First-principles data

FeIr3 (No. 221), Ga_{Fe} center, 1-in-8 replacement / DFT (r2SCAN) / spin polarisation near the Fermi level 20.19 %
β-As2Te3, two-dimensional crystal, number of layers: 1 / PBEsol+D3 / ionization energy 4.7 eV